Crystal  Symmetry  System  Functional  Result
C15 HfCo2  Fd-3m  double counting: fixed, kelvin: 600  PBEsol+DMFT at 600 K with a fixed double counting  magnetic ions' share of the states at the poorer edge of the gap by DMFT, taken as 0 if there is no gap or a wide band sets it 0.0 %; mean lasting moment of the Co atoms by DMFT 0.3 μB
CsHgCl3  P4/mbm, tetragonal  -  HSE  net moment 0.0 μB per atom
Ca2FeReO6  P21/c, monoclinic  -  r²SCAN  energy of formation -2.4 eV per atom
K3SI  Pm-3m, cubic  -  r2SCAN+rVV10  net moment 0.0 μB per atom